Computed values

Task: estimate the r2SCAN meta-GGA result for orthorhombic GaS3Sc in Pnma.
Answer: elastic tensor component C11 45.6 GPa, elastic tensor component C12 17.3 GPa, elastic tensor component C13 32.6 GPa, elastic tensor component C22 114 GPa, elastic tensor component C23 14.2 GPa and elastic tensor component C33 57.8 GPa

Q: What does r2SCAN meta-GGA give for Pd8Au2In in C2/m?
A: The distance between nearest palladium atoms is 2.77 Å, the nearest-neighbour Pd–In distance is 2.78 Å and the nearest-neighbour Pd–Au distance is 2.79 Å.

Q: What does r2SCAN meta-GGA give for tetragonal Al4Cu3La2Pt in P-4m2?
A: The L* value is 78, the a* value is 1, the colour coordinate b* is 1 and the CIE 1976 a,b chroma is 2.

Q: What does HSE06 hybrid DFT give for PtSc6O12 in R-3?
A: The maximum absolute local magnetic moment on Pt (atomic-sphere integration) is 0.66 Bohr magnetons and the maximum absolute local magnetic moment on O (atomic-sphere integration) is 0.16 Bohr magnetons.

Task: estimate the r2SCAN+U result for monoclinic NbO4V in P2/c.
Answer: incompressibility 212 GPa

Task: estimate the r2SCAN meta-GGA result for orthorhombic KMo2O8Yb in Pbcn.
Answer: site-projected magnetic moment of Yb 0.95 Bohr magnetons

Q: What does r2SCAN meta-GGA give for tetragonal AlInP2 in P-4m2?
A: The hole effective mass mh* in the (001) plane is 0.44 mₑ and the c-axis hole mass mh,c is 0.56 mₑ.

Q: What does r2SCAN+rVV10 give for trigonal BrGaY in P-3m1?
A: The enthalpy of formation is -1.43 eV atom⁻¹.

Task: estimate the r2SCAN meta-GGA result for monoclinic Ag3YZn in P2_1/m.
Answer: bandwidth of hyperbolic dispersion 0.00 eV and average interband ε₂ between 800 and 2500 nm 63

Q: What does r2SCAN meta-GGA give for hexagonal FeGaS7Sm3 in P6_3?
A: The average Bader volume of Sm is 17.6 Å³, the average Bader volume of Fe is 10.7 Å³, the average Bader volume of Ga is 11.6 Å³ and the average Bader volume of S is 25.9 Å³.

Q: What does r2SCAN meta-GGA give for monoclinic AgO8OsP2 in C2/m?
A: The electron DOS effective mass is 12 mₑ, the electron effective density of states (Nc) at 300 K is 1e+21 cm^-3, the ΔE to next CB (same spin) is 0.14 eV, the hole mass is 6.8 mₑ, the hole DOS effective mass is 9.9 mₑ and the hole effective density of states (Nv) at 300 K is 7.8e+20 cm^-3.

Task: estimate the r2SCAN meta-GGA result for orthorhombic BPt2 in Fddd.
Answer: N(EF) including spin-orbit coupling 0.28 per eV per atom and atomization energy per atom with SOC 5.73 eV atom⁻¹